Computed values

harmonic transition-state theory on optB88-vdW//rev-vdW-DF2 gives the reaction Al(Me-amd)I2* → Al(Me-amd)I* + I* on Al-terminated NiAl(100) (Me-amd: N,N'-dimethylacetamidinate) (remark: the same calculation in rev-vdW-DF2 missed its lab check on barriers; close to its periodic image, so may depend on the cell's size; no saddle was found on the path) a log₁₀(k_−1/s⁻¹), reverse step, per site with θ = 1 for each reacting adsorbate, T = 300 °C of 9.3 and a log₁₀ of the surface reaction probability per collision from the gas phase at 300 °C of 0.0.
RPBE//rev-vdW-DF2 gives adsorbed CH3CH2O on Ru(0001) with preadsorbed O at 9.8 atoms/nm² (cell cross-section 1.02 nm^2) (remark: the same calculation in rev-vdW-DF2 missed its lab check on clean surfaces) an E_f [CH4(g)/H2O(g)/H2(g) reference] of 2.32 eV and a weakening of adsorption relative to the clean surface (positive if weaker) of 0.48 eV.
TASK on r²SCAN geometries gives α-Ga2O3 (R-3c) with Sn on 6.25% of the Ga sites (2.6×10²¹ cm⁻³) (periodic array of neutral dopants, at the undoped r2SCAN lattice, no spin-orbit coupling) (remark: not checked against measurements) a ΔEV on doping (host-core aligned) of -0.098 eV, a retained spectral weight at the valence band maximum (VBM) of 98 %, a Sn character of the VBM of 0.3 %, a dopant-induced CB edge shift (host-core reference) of -0.309 eV, a conduction-band-edge spectral weight after doping of 96 % and a Sn contribution to the conduction band minimum of 8.6 %.
BEEF-vdW on rescaled rev-vdW-DF2 geometries gives the B adatom on Mo(111) (B areal density 1.9 nm⁻², minimum-energy site) (remark: the same calculation in rev-vdW-DF2 missed its lab check on pure metals) an adsorption energy of B relative to gas-phase BH3 − 3/2 H2 (negative = exothermic) of -0.93 eV.
DD-r²SCAN gives Ca on Sn's site in rutile SnO2 (P42/mnm) (net spin 1 μB at charge -1 and 0 μB at charge -2) (remark: the carrier changes its orbital on the way; from an extrapolated curve; such barriers missed their lab check, and real ones can be far lower) a classical barrier to hole trapping by the defect in charge state -2, from configuration-coordinate curves of 0.08 eV.
ωB97M-V/SMD//B3LYP-D4 gives the intermediate in the aqueous oxidation of the Ge-Ge bond of Ge(GeH3)(OH)F-GeH3 (a cluster model of germanium) by peracetic acid (3 further explicit waters, etchant at 1 mol/L, multistep oxidation; at this point: adduct) a Wiberg bond index (WBI) for the Ge-Ge bond to the departing group of 0.93, an IAO charge on the central Ge atom of 0.93 e and an IAO charge on the leaving Ge of 0.28 e.
rev-vdW-DF2//r²SCAN+rVV10 gives the reaction Zr(OCH3)2* + F* + Si(CH3)3(OCH3)(g) → Zr(OCH3)3* + SiF(CH3)3(g) at the added Zr atom (originally bonded to 6 F) on β-ZrF4(100) with one ZrF4 adunit (1.54 nm^2 surface supercell) (remark: not checked against measurements) a reaction energy of the ligand's uptake of -0.53 eV.
DD-PBE0 on r²SCAN geometries gives nickel interstitial in amorphous GeSe (average of the lowest-energy sites of the cells) (remark: not checked against measurements; a learned potential made the glass; charge or spin leaves the guest in some cells) a charge-state transition level (+1/+2) referenced to the VBM of 0.35 eV and a charge-state transition level (0/+1) referenced to the VBM of 0.49 eV.
r²SCAN+rVV10 gives 2D α-In2Se3-like AlInS2Se with the bottom-to-top atomic sequence S-Al-Se-In-S (the polar form is the one with its fourfold metal below, in a form with sixfold metals and the middle anion off-centre, on its own relaxed lattice) (remark: not checked against measurements) an E − E_polar of 43.27 meV per 5-atom cell.
LDA on r²SCAN+rVV10 geometries gives a polar Pca2_1 HfO2(001) slab between the (111) faces of two iridium electrodes shorted together (8-cation-layer monodomain film, abrupt interfaces, face-centered cubic iridium strained to match, cubic fluorite as the polarization reference) (remark: the same calculation in r2SCAN+rVV10 missed its lab check; the electrode is strained by up to 6.4%; includes any change in the interface's bonding) a change in electron barrier height on polarisation reversal (pointing away from the electrode minus towards it) of -0.29 eV.
HSE06 ΔSCF on r²SCAN+rVV10 geometries gives a surface O atom (bonded to 3 La, and to Al of the adsorbate; 0.3 Å below the adsorbate-free surface's top heavy atom) beside the adsorbed product of the step O-AlCl2* + H2O → O-AlCl(OH)* + HCl (earlier: AlCl3 monomer binds at O-H and loses Cl as HCl) on hydroxylated (0001) surface of hexagonal La2O3 with 10.0 OH groups per nm² (areal coverage of 0.83 per square nanometer) (remark: its lab check passed, but had no case like this; one of several forms of this termination; the surface is metastable, as it has a lower form; the substrate's O line converged slowly; the product may have lower forms; a little less sure, as it converged slowly) a binding energy offset of the oxygen 1s photoemission peak from the substrate's own peak of 0.77 eV.
harmonic transition-state theory on rev-vdW-DF2 gives the SiH3-elimination step cyclo[CH(SiH3)CHCHCHCH]* → (Cp)* + SiH3* on a Mo/Si-terminated tetragonal MoSi2(110) slab (remark: this method missed its lab check on barriers; the barrier may be far too high, as the path may not begin at the reactant's lowest pose) a log10(kf/s⁻¹) at 200 °C of 2.7, a log10(kf/s⁻¹) at 300 °C of 4.6, a log10(kf/s⁻¹) at 400 °C of 6.0, a log₁₀(k_−1/s⁻¹), reverse step, per site with θ = 1 for each reacting adsorbate, T = 300 °C of 6.7 and a log₁₀ of the surface reaction probability per collision from the gas phase at 300 °C of 0.0.
r²SCAN-D4//ωB97X-D3(BJ) predicts that the gas-phase ion-pair formation e⁻ + PMe2(NEtMe) → PMe2⁻ + NEtMe⁺ (rearranged) + e⁻ (remark: not checked against measurements) has a 0 K thermochemical threshold energy of 7.50 eV.
LAK on r²SCAN geometries predicts that an H atom (neighbours Ga at 1.56 Å (which has 3 O); nearest O at 2.79 and 2.82 Å) at an O vacancy holding one H (charge +1; as H on metal; the missing O was bonded to 3 Ga; nearest metals Ga at 1.9 Å, Ga at 2.2 Å, Ga at 2.2 Å, Ga at 3.2 Å and Ga at 3.4 Å) in Ga2O3 with an amorphous structure (remark: such values missed their lab check, which had only other elements; a learned potential made the glass) has a ²H quadrupole coupling constant C_Q of 0.082 MHz and a quadrupolar asymmetry parameter ηQ of 0.10.
HSE06 on r²SCAN geometries predicts that an O atom (bonded to 2 Ga and 1 Zn; 3.78 Å from the defect) at interstitial H (charge +1; as a hydroxyl; nearest metals Zn at 2.3 Å, Ga at 2.4 Å, Zn at 2.5 Å, Ga at 2.7 Å and Ga at 3.2 Å) in amorphous Ga-Zn oxide (Ga:Zn = 2:1) (remark: such values missed their lab check; a learned potential made the glass; includes a lasting rearrangement of the glass; the sign means little, as η is near 1) has a ¹⁷O quadrupole coupling constant (C_Q) of 5.15 MHz.
HSE06 on r²SCAN geometries gives an O atom (bonded to 1 In, 1 Ga and 2 Zn at 1.90 to 2.20 Å) in amorphous mixed oxide of indium, gallium and zinc in the atomic proportions 2:1:3 (quenched, defect-free, sample ID 6) (remark: such values missed their lab check; a learned potential made the glass) a ¹⁷O quadrupole coupling constant (C_Q) of 2.47 MHz.
r²SCAN+rVV10 predicts that initially bare β-Si3N4(10-10), after replacing 1.5 N per nm² by 3 Br each (1.32 nm² cell) (remark: a rebuilt layer, which a real surface needn't reach) has a mean net atomic charge (Bader) of added Br with 1 Si neighbors of -0.71 e and a r(Br-Si), average bond length for added Br atoms bonded to 1 Si of 2.190 Å.
optB88-vdW//rev-vdW-DF2 predicts that dissociation of adsorbed CH2CHCH into CH2CCH* and H* on Al-terminated Ni2Al3(10-11) (remark: the same calculation in rev-vdW-DF2 missed its lab check) has an activation barrier relative to the adsorbed reactant of 1.19 eV.
HSE06 on r²SCAN geometries gives an O atom (bonded to 1 Ga and 2 Zn; 3.74 Å from the defect) at an O vacancy holding two H (charge +2; as one H on metal and a hydroxyl; the missing O was bonded to 1 Ga and 2 Zn; nearest metals Ga at 1.9 Å, Zn at 2.0 Å, Zn at 2.5 Å, Ga at 3.3 Å and Zn at 3.4 Å) in amorphous mixed oxide of indium, gallium and zinc in the atomic proportions 1:1:2 (remark: such values missed their lab check; a learned potential made the glass) a ¹⁷O quadrupole coupling constant (C_Q) of 3.09 MHz.
RPBE//r²SCAN+rVV10 gives the reaction O-SiH(NMe2)2* + OH → O-SiH(NMe2)(OH)* + NMe2 (ligand's substitution by a radical; following O-H* + SiH(NMe2)3 → O-SiH(NMe2)2* + HNMe2; the grafted Si is bonded to one O of the surface) on (101)-oriented alpha-cristobalite SiO2 with a silanol number of 4.9 OH/nm2 (all single silanols) (slab area 1.63 nm² per cell) (remark: not checked against measurements; an electron probably moves, or a bond changes, on adsorption; the surface has already gained unpaired spins) an energy of adsorption of the unreacted species (exothermic taken as negative) of -1.51 eV.
r²SCAN+rVV10 predicts that SiH3(NMe2) adsorbed on Pt(111), with a quarter layer of O in fcc hollows (2×2) (coverage 0.94 per nm², intact) (remark: at best metastable, as a reacted form is lower in r2SCAN+rVV10) has an E_def(surface) of 0.25 eV, an adsorbate distortion energy of 0.32 eV, an interaction energy of adsorbate and substrate frozen in their adsorbed geometries of -1.79 eV and a non-local van der Waals contribution to the adsorption energy of -0.60 eV.
r²SCAN+rVV10 predicts that the reaction P-O + HBr → P-Br + H-O of one molecule with one P-O bond in BPSG oxide with atomic ratios B/Si = 3/14 and P/Si = 2/14 (simulation cell Si28B6P4O75) (attack at P in 4-fold O coordination, leaving O attached to 1 B and 1 P with a bond angle of 110°, at one 1.56 Å bond selected for a low-energy TS) (remark: the glass is a bond-switching model; other bonds change too; includes a lasting rearrangement of the glass) has a ZPE correction to ΔE_rxn (relative to the separated gas molecule and glass) of 0.15 eV.
r²SCAN+rVV10 gives the etch step (*Ge)2(*GeH)GeCl + H2O(g) → (*Ge)2GeCl(OH) + *GeH2 (H2O breaking the Ge-Ge dimer bond) on (100) germanium with a 2×1 dimer reconstruction and every dimer atom singly H-terminated (supercell cross-section 1.28 nm²) (remark: this method missed its lab check on barriers) a reaction barrier measured from the adsorbed initial state of 1.27 eV, a ΔETS vs. isolated reactants of 0.94 eV and a reverse activation energy of 1.03 eV.
r²SCAN+rVV10 predicts that the reaction O-Ta(NtBu)(NEt2)2* + H2O → O-Ta(NtBu)(NEt2)(OH)* + HNEt2 (co-reactant's ligand exchange; following O-H* + Ta(NtBu)(NEt2)3 → O-Ta(NtBu)(NEt2)2* + HNEt2; the grafted Ta is bonded to one O of the surface) on amorphous Ta2O5 with 4.7 OH/nm² (periodic surface cell, 1.27 nm²) (remark: one patch of a glass that a learned potential made; the starting surface has a lower form) has a transition-state Bader charge of the reacting Ta atom of 2.61 e, a transition-state Bader charge of the reacting N atom of -1.24 e, a transition-state Bader charge of the reacting O atom of -1.30 e and a transition-state Bader charge of the reacting H atom of 0.57 e.